Task: estimate the HSE06 on r²SCAN geometries result for a Ga atom (bonded to 4 O; 3.33 Å from the defect) at interstitial H (charge -1; as a hydroxyl; nearest metals Ga at 2.4 Å, In at 2.5 Å, In at 2.8 Å, In at 3.2 Å and Zn at 3.3 Å) in amorphous InGaZnO4 (cooled at 3 K/ps) (remark: such values missed their lab check; a learned potential made the glass; it may ionize in a larger cell; metals trap two of the electrons, and in HSE06 such forms are almost never as stable as charge +1; includes a lasting rearrangement of the glass).
Answer: quadrupole coupling C_Q of ⁷¹Ga -20.7 MHz

Q: What does r2SCAN meta-GGA give for wurtzite GaN containing 25 at.% scandium relative to total cations ((0001) film at +3% biaxial strain, one quasi-random Ga36Sc12N48 cell) (remark: the same calculation in r2SCAN+rVV10 missed its lab check)?
A: The optical permittivity perpendicular to c is 5.86 and the optical permittivity along c is 5.93.

Q: What does r²SCAN+rVV10//rev-vdW-DF2 give for the reaction Ru(C6H6)(tmm)* + O* → Ru(cyclo[CCHCHCHCHCH])(tmm)* + OH* on Ru(0001) (tmm: trimethylenemethane) (remark: the same calculation in rev-vdW-DF2 missed its lab check)?
A: The activation barrier from the separately adsorbed reactants is 1.64 eV.

Task: estimate the r2SCAN meta-GGA result for an O atom (bonded to 1 In, 2 Ga and 1 Zn at 1.92 to 2.17 Å) in amorphous In-Ga-Zn oxide (In:Ga:Zn = 1:3:2) (defect-free, quenched sample 4) (remark: such values missed their lab check; a learned potential made the glass).
Answer: quadrupole coupling C_Q of ¹⁷O -3.92 MHz and field-gradient asymmetry η 0.39

Q: What does DFT (PBEsol) give for the 8-formula-unit perovskite SrTiO3 cell containing 1 Zn and 2 Nb in place of Ti atoms (lowest arrangement found, stress-free, space group P1, pseudocubic axes a ≤ b ≤ c) (remark: not checked against measurements; functionals give different space groups; omits the quantum motion that keeps real SrTiO3 non-polar; includes local shifts around the defects)?
A: The mean polar displacement of Ti along a is 0.035 Å, the mean polar displacement of Ti along b is 0.040 Å and the mean polar displacement of Ti along c is 0.053 Å.

Q: What does rev-vdW-DF2 with HSE06 band edges give for an arsenic dopant on a molybdenum site in 2H-molybdenum(IV) selenide (#194) (with the pure elements as reservoirs) (remark: not checked against measurements)?
A: The formation energy with Fermi level in mid gap is 4.29 eV and the most stable charge with Fermi level in mid gap is -1 e.

Q: What does HISS give for oxygen interstitial (O_i) in amorphous In-Zn oxide with In:Zn = 5:1 (at a site where it rests at charge 0 as a peroxide ion, with O bonded to Zn at 2.05 Å, In at 2.30 Å, In at 2.37 Å, and O bonded to In at 2.12 Å, In at 2.23 Å, In at 2.39 Å) (remark: a learned potential made the glass; not checked against measurements, and a related check on crystals missed; one site in one model)?
A: The transition level below conduction band (0/-2) is 1.07 eV and the transition level above valence band (0/-2) is 1.74 eV.

Q: What does LAK ΔSCF on r²SCAN geometries give for a Ti atom (bonded to 1 O at 1.95 Å and 5 N at 2.01 to 2.33 Å; 2.4 Å from the defect's centre; in the electrode's outer plane) at an O vacancy (2.1 Å into the monoclinic HfO2(010) from the electrode's outer plane) in a stack of m-phase HfO2(010) film between TiN(001) contacts with 7.5 added oxygen atoms per square nanometer (remark: atoms' shifts narrowly missed their lab check; one small model of the interface; includes a wider rearrangement of the stack)?
A: The core-level Ti 2p binding-energy shift (relative to the same atom without the defect) is -0.06 eV.

Task: estimate the rev-vdW-DF2//r²SCAN+rVV10 result for the ligand transfer F* + Al(CH3)3 → CH3* + AlF(CH3)2, which hands CH3 to a top Ga atom (originally bonded to 3 F and 2 O; already with 2 CH3 in place of as many F; already 2.8 Å from its original site) on (010) surface of fluorinated β-Ga2O3, 11.6 F atoms/nm² (1.37 nm² cell) (remark: not checked against measurements; the surface is metastable, as it has a lower form).
Answer: adsorption energy before reaction (negative if bound) -1.17 eV

Q: What does HSE06 + one-dimensional multiphonon theory give for B on Hf's site in monoclinic HfO2 (P21/c) (net spin 2 μB at charge +1 and 1 μB at charge 0) (remark: it has rearranged away from the named sites; the same atoms are lower as another defect; the carrier changes its orbital on the way; the host also self-traps holes; from an extrapolated curve; near or past the s-wave limit, so it only shows fast capture; such values missed their lab check badly, and real capture can be far faster)?
A: The direct multiphonon capture cross-section at 300 K (hole capture at charge 0) is 3.7e-16 cm², the direct multiphonon capture cross-section at 150 K (hole capture at charge 0) is 9e-17 cm², the direct multiphonon capture cross-section at 450 K (hole capture at charge 0) is 7.2e-16 cm², the direct multiphonon capture coefficient at 300 K (hole capture at charge 0) is 2.4e-09 cm³/s and the activation energy of the capture cross-section near 300 K (hole capture at charge 0) is 0.05 eV.

Q: What does HSE06 ΔSCF give for a Si atom (bonded to 4 O at 1.61 to 1.63 Å; 5.5 Å into the amorphous SiO2 from the interface) in a stack of a-SiO2-coated a-InGaZnO4 (remark: atoms' shifts narrowly missed their lab check; one small model of the interface; the frozen core made Si's shifts 12% too large in test molecules)?
A: The core-level Si 2p binding-energy shift (relative to the mean line inside the amorphous SiO2) is 0.02 eV.

Q: What does r2SCAN meta-GGA give for TaN (P-6m2) (WC-type structure, under a constant hydrostatic pressure of 8 GPa, in shear on (0001) along [1-100], other stresses relaxed, stress and strain counted from the hydrostatic state)?
A: The strain normal to the plane (at 1.4% shear strain) is 0.0 %, the strain normal to the plane (at 3.5% shear strain) is 0.1 %, the strain normal to the plane (at 7% shear strain) is 0.2 %, the strain normal to the plane (at 10.5% shear strain) is 0.5 %, the strain normal to the plane (at 14% shear strain) is 0.9 % and the strain normal to the plane (at 16.4% shear strain) is 1.1 %.